DFT results

At the PET-OMAD-S (machine-learned potential) level, MgBeSi$_2$P$_4$ in I$\bar{4}$, tetragonal shows a bulk modulus of 84 GPa.